First-principles data

Within r2SCAN+rVV10, the reaction MoCl5 → MoCl4* + Cl* at a full inhibitor layer of methanesulfonic acid (bound by MeSO3H → CH3SO3* + ½ H2; 5.9 per nm²) on Mo(110) (clean surface) (1.54 nm² periodic slab model) (remark: not checked against measurements; the inhibitors move aside, over an unknown barrier) is found to have a transition-state energy (relative to the separated reactants) of 1.27 eV and a reaction energy (from the separated reactants to the adsorbed products) of -0.03 eV.